[r²SCAN+rVV10] α-quartz GeO2 [P3121], Te substituting for Ge, 1 in 9: calculated widest band gap in the vicinity of the Fermi level = 3.641 eV, calculated energy of the lowest unoccupied state relative to the highest occupied state = 3.641 eV [experiment: undoped GeO2 (hexagonal, quartz type, P3121): band gap 6.6 eV]
[MVS] tetragonal CaIrSn3 [I4mm, No. 107], (100) facet, 7.1 Å slab (remark: doubtful: the cells may differ in a second way, such as a distortion that only some of them made, so their differences needn't come from the stated change): work function Φ = 4.12 eV
[PET-MAD-S 1.6 (machine-learned potential)] LaYBiTe [R3m], Se substituting for Te, 1 in 7: substitution energy = -0.65 eV
[DFT (r2SCAN)] TaV4Si [Cmmm]: volumetric mass density = 8.154 g/cm^3, average nearest-neighbor distance = 2.598 Å, a = 4.201 Å, b-axis length = 12.49 Å, lattice parameter c = 3.204 Å, average distance from V to its 8 nearest neighbors = 2.629 Å
[SevenNet-0 (machine-learned potential)] monoclinic Cd2Nb2O7 [C2/m, No. 12]: formation energy from the elements = -2.08 eV atom⁻¹
[HISS] tetragonal Mg4MnSTe4 [I-4, No. 82], (100) facet, 14.7 Å slab: ionization energy = 5.90 eV
[DFT (LDA)] Hf2Pd [Fd-3m], neutral Pd vacancy, 24-atom cell: density of states N(E) averaged over approximately EF ± 0.4 eV = 1.173 states/eV per atom
[DFT (LDA)] orthorhombic CsKSb3 [Fmmm, No. 69], Sr_K center, substituted fraction x = 1/6 (remark: doubtful: it includes the strain energy of another functional's geometry): substitution energy = -1.14 eV
[optB86b-vdW] tetragonal AgBGeO4 [I-4, No. 82], (100) facet, 4.9 Å slab: ionization energy = 5.59 eV
[BLYP] orthorhombic BaCaCdAs2 [Cmc2_1, No. 36], (110) facet, 8.6 Å slab: calculated Eg (direct) = 0.825 eV
[hybrid DFT (HSE06)] monoclinic RuPt [C2/m, No. 12], Zn_Pt center, substituted fraction x = 1/18: substitution energy = -0.98 eV
[hybrid DFT (HSE06)] orthorhombic Sr2Au4AgGa3 [C222, No. 21], neutral Ag_Au center (site 1 of 3), periodic cell with 30 atoms: density of states N(E) averaged over approximately EF ± 0.4 eV = 0.363 states/eV per atom